compound, space group, theory, E_f [eV atom⁻¹]
Fe2Li6Na8O9, "P1, no. 1", PBE+U, -1.7